DFT results

[r2SCAN] V3O (C2/m): density = 6.24 g/cm3, signed distance to the hull of all other phases (positive above) = 42 meV atom⁻¹, cohesive energy per atom = 5.34 eV per atom, N(E_F) = 0.41 per eV per atom
[r2SCAN] InRhO3 (Pnma): density = 7.99 g/cm3, signed distance to the hull of all other phases (positive above) = 47 meV atom⁻¹, cohesive energy per atom = 4.58 eV per atom
[r2SCAN] α-AuTi: density = 12.08 g/cm3, signed distance to the hull of all other phases (positive above) = 6 meV atom⁻¹, cohesive energy per atom = 4.52 eV per atom, N(E_F) = 0.51 per eV per atom
[r2SCAN] trigonal CrHg3O5 (P3, trigonal): density = 7.86 g/cm3, cohesive energy per atom = 3.10 eV per atom
[r2SCAN] monoclinic Sn6Ti9Hf3C8 (Pm, monoclinic): density = 7.65 g/cm3, cohesive energy per atom = 6.26 eV per atom, N(E_F) = 0.342 per eV per atom
[r2SCAN+rVV10] trigonal Cu3CsS2 (P-3m1, trigonal): density = 4.09 g/cm3, signed distance to the hull of all other phases (positive above) = 15 meV atom⁻¹, cohesive energy per atom = 3.81 eV per atom
[r2SCANh] monoclinic Ta16Ca7BaO48 (Cm, monoclinic), NM calculation: density = 7.21 g/cm3
[r2SCAN] tetragonal Y2Ba3F12 (P4/mbm, tetragonal): density = 5.09 g/cm3, signed distance to the hull of all other phases (positive above) = 30 meV atom⁻¹, cohesive energy per atom = 5.80 eV per atom
[r2SCAN] W4Ni2Rh3Ir7 (Pm): density = 18.64 g/cm3, signed distance to the hull of all other phases (positive above) = 0 meV atom⁻¹, cohesive energy per atom = 7.03 eV per atom, N(E_F) = 0.63 per eV per atom
[r2SCAN+rVV10] rhombohedral Ta6Ba7O21 (R-3m, rhombohedral): density = 8.31 g/cm3, signed distance to the hull of all other phases (positive above) = 7 meV atom⁻¹, cohesive energy per atom = 7.03 eV per atom, N(E_F) = 0.11 per eV per atom
[r2SCAN] Mo11Re2Ge2 (I4/mmm): density = 11.33 g/cm3, signed distance to the hull of all other phases (positive above) = 102 meV atom⁻¹, cohesive energy per atom = 5.64 eV per atom, N(E_F) = 0.60 per eV per atom
[r2SCAN] tetragonal Bi2Pt5Sc (I4/mmm, tetragonal): density = 14.05 g/cm3, signed distance to the hull of all other phases (positive above) = -5 meV atom⁻¹, cohesive energy per atom = 5.33 eV per atom, N(E_F) = 0.39 per eV per atom
[r2SCAN] trigonal Zr2InSc3N6 (P-3m1, trigonal): density = 5.56 g/cm3, signed distance to the hull of all other phases (positive above) = 86 meV atom⁻¹, cohesive energy per atom = 6.26 eV per atom
[r2SCAN] orthorhombic AlPd4Ni (Cmmm, orthorhombic): density = 10.18 g/cm3, signed distance to the hull of all other phases (positive above) = 6 meV atom⁻¹, cohesive energy per atom = 4.55 eV per atom, N(E_F) = 0.51 per eV per atom
[r2SCAN] rhombohedral Ta3C2Sb2 (R-3m, rhombohedral): density = 10.93 g/cm3, signed distance to the hull of all other phases (positive above) = 90 meV atom⁻¹, cohesive energy per atom = 6.69 eV per atom, N(E_F) = 0.37 per eV per atom
[r2SCAN+rVV10] half-Heusler TiFeTe: density = 7.77 g/cm3, signed distance to the hull of all other phases (positive above) = 129 meV atom⁻¹, cohesive energy per atom = 4.55 eV per atom
[r2SCAN] KMnZnAs2 (I-4m2): density = 4.41 g/cm3, signed distance to the hull of all other phases (positive above) = -4 meV atom⁻¹, cohesive energy per atom = 2.80 eV per atom, N(E_F) = 0.25 per eV per atom
[r2SCAN] orthorhombic AlAu2Fe7 (Pmma, orthorhombic): density = 10.22 g/cm3, signed distance to the hull of all other phases (positive above) = 49 meV atom⁻¹, cohesive energy per atom = 4.36 eV per atom, N(E_F) = 0.71 per eV per atom
[r2SCAN] hexagonal Sn3Hf6C4 (P-6m2, hexagonal): density = 11.39 g/cm3, signed distance to the hull of all other phases (positive above) = 25 meV atom⁻¹, cohesive energy per atom = 6.88 eV per atom, N(E_F) = 0.29 per eV per atom
[r2SCAN+rVV10] SrMg4Te5 (P213): density = 4.06 g/cm3, signed distance to the hull of all other phases (positive above) = 71 meV atom⁻¹, cohesive energy per atom = 3.33 eV per atom
[r2SCAN+rVV10] Rb4Sn2Te7 (C2/c): density = 4.46 g/cm3, signed distance to the hull of all other phases (positive above) = 26 meV atom⁻¹, cohesive energy per atom = 2.90 eV per atom
[HSEsol] Cs14Ag7Bi6AuCl42 (P-1): density = 4.33 g/cm3, signed distance to the hull of all other phases (positive above) = 8 meV atom⁻¹
[r2SCAN] rhombohedral ScZnCuO3 (R3m, rhombohedral): density = 4.95 g/cm3, signed distance to the hull of all other phases (positive above) = 11 meV atom⁻¹, cohesive energy per atom = 5.26 eV per atom
[r2SCAN] orthorhombic BaSiH4 (Pnma, orthorhombic): density = 3.23 g/cm3, signed distance to the hull of all other phases (positive above) = 69 meV atom⁻¹, cohesive energy per atom = 2.98 eV per atom